DFT results

compound & system & functional & remark & ⁶⁷Zn NQCC (C_Q) [MHz] & quadrupolar asymmetry \\
\hline
a-InGaZnO$_4$ (low density, 5.53 g/cc) & Zn atom (bonded to 4 O; 3.15 Å from the defect) at an O vacancy holding two H (charge +2; as one H on metal and a hydroxyl; the missing O was bonded to 2 In and 2 Zn; nearest metals In at 1.9 Å, In at 2.1 Å, Zn at 2.4 Å, Zn at 3.1 Å and Ga at 3.6 Å) & DFT (r2SCAN) & such values missed their lab check; a learned potential made the glass; the sign means little, as η is near 1 & 21.3 & 0.94 \\